{"formula": "CaPd₅Au₆", "sg": "Cmmm", "xc": "r2SCAN", "mean Bader atomic volume of calcium [Å³]": 11.2, "mean Bader atomic volume of palladium [Å³]": 16.0, "mean Bader atomic volume of gold [Å³]": 18.6}
{"formula": "Cu₂MnPaO₆", "sg": "P1", "xc": "r2SCAN+U", "NN Mn–O separation [angstrom]": 1.89, "NN Cu–O separation [angstrom]": 1.91, "NN Pa–O separation [angstrom]": 2.12}